DFT results

A W atom (in F4W; bonded to 4 F, and to W of the surface) of the adsorbed product of the step WF5* → WF4* + F* (earlier: WF6 dissociates at its bond to F) on clean W(110) surface (0.88 nm⁻² coverage) was studied in RPBE ΔSCF on r2SCAN+rVV10 geometries (remark: its lab check passed, but had no case like this; the product may have lower forms; less sure for a transition metal in a compound), where its W 4f7/2 BE (vs. EF, one-point calibration to experiment) equals 32.82 eV and its W 4f7/2 chemical shift referenced to the substrate's own W 4f7/2 line equals 1.43 eV.